Calculated properties

HSE06 predicts that an unsaturated bond on a Si atom bonded to three other Si atoms, close to the interface of SiO₂ on Si(001), model 3 (0.8 Å into the Si from interface 2, total charge +1, reaction: Si-H + H on an anion → bare Si + H2) (remark: one path at one site in one model; the H2 is bound to the site; this method missed its lab check) has an energy of the transition state relative to the neutral dangling bond alone, H2 in the gas and a hole at the valence edge of Si of 0.36 eV and an energy of the final state relative to the neutral dangling bond alone, H2 in the gas and a hole at the valence edge of Si of 0.12 eV.
r2SCAN predicts that a Si dangling bond (backed by two Si and one O) near the interface of HfO2 on Si(001) (0.4 Å into the Si from interface 1, the upper (001) face of Si against HfO2, total charge +1, reaction: Si-H + H on an anion → bare Si + H2) (remark: one path at one site in one model; a doubtful saddle; no saddle lies above both ends; more than one step, with one saddle converged; the same calculation in HSE06 missed its lab check) has an energy of the transition state relative to the neutral dangling bond alone, H2 in the gas and a hole at the valence edge of Si of 0.07 eV.
HSE06 predicts that a Si dangling bond back-bonded to three Si atoms near the Al₂O₃/Si(001) interface (0.9 Å into the Si from interface 1, the upper (001) face of Si against Al2O3, total charge +1, reaction: Si-H + H on an anion → bare Si + H2) (remark: one path at one site in one model; a doubtful saddle; no saddle lies above both ends; this method missed its lab check) has an energy of the transition state relative to the neutral dangling bond alone, H2 in the gas and a hole at the valence edge of Si of 0.29 eV.
HISS predicts that three-coordinated Si defect (2 × N, 1 × O neighbors) near the interface of Si(001) with Si₂N₂O (3.5 Å into the amorphous Si2N2O from interface 1, total charge +1, reaction: among the atoms of Si-H + H on an anion, a step that breaks O-H and forms H-H) (remark: one path at one site in one model; a more direct path may be much lower; the H2 is bound to the site; not checked against measurements) has an energy of the transition state relative to the neutral dangling bond alone, H2 in the gas and a hole at the valence edge of Si of -0.12 eV.